DFT results

When HfZrCN (space group R3m) is calculated with GGA-PBE, the DOS within ~0.2 eV of EF is 0.243 states/eV per atom and the Fermi-surface average of vF is 8.330 10⁵ m/s.
We ran LDA+SOC on hexagonal Pt₃LaB (space group P6/mmm) and found that its DOS within ~0.2 eV of EF is 0.437 states/eV per atom.
We ran r²SCAN on ScAg2 (space group I4/mmm) and found that its DOS within ~0.2 eV of EF is 0.370 states/eV per atom and its Fermi-surface average of vF is 5.531 10⁵ m/s.
We ran GGA-PBEsol on rhombohedral ordered In₀.₅Ga₀.₅O (space group R3m) and found that its DOS within ~0.2 eV of EF is 0.118 states/eV per atom.
We ran GGA-PBE on a 2D slab of SnZrSe₄ (on the lattice of TiSnSe4) and found that its DOS within ~0.2 eV of EF is 0.195 states/eV per atom.
We ran SCAN on orthorhombic Al₄CuRh (space group Cmmm) and found that its DOS within ~0.2 eV of EF is 0.388 states/eV per atom.
When HfWCo (space group Fmmm) (+1.5% biaxial strain in the (100) plane, other dimensions held) is calculated with GGA-PBEsol, the DOS within ~0.2 eV of EF is 0.836 states/eV per atom and the average in-plane stress (tensile positive) is 7.520 GPa.
We ran rev-vdW-DF2 on CdFeO2 (space group P4/mmm) and found that its DOS within ~0.2 eV of EF is 0.556 states/eV per atom, its Fermi-surface average of vF is 3.287 10⁵ m/s, its spin polarization near EF is -65.04 %, its VRH shear modulus G is 45.06 GPa, its Young's modulus (Voigt–Reuss–Hill average) is 121.0 GPa and its maximum local spin moment is 2.891 μB.
We ran r²SCAN on orthorhombic NbZrHf₂N₄ (space group Cmmm) (-3% uniaxial strain along [001]) and found that its DOS within ~0.2 eV of EF is 0.340 states/eV per atom, its E(ε) − E(0) is 12.51 meV atom⁻¹ and its stress along the uniaxial loading direction (positive for tension) is -11.76 GPa.
We ran GFN1-xTB (tight binding) on AgC6 (space group P6/mmm) and found that its DOS within ~0.2 eV of EF is 0.366 states/eV per atom.
We ran LDA on Hf2PdH2 (space group I4/mmm) and found that its DOS within ~0.2 eV of EF is 0.683 states/eV per atom.
When hexagonal Al₂ZnGeO₆ (space group P-6m2) is calculated with r2SCAN+D3(BJ), the DOS within ~0.2 eV of EF is 0.070 states/eV per atom.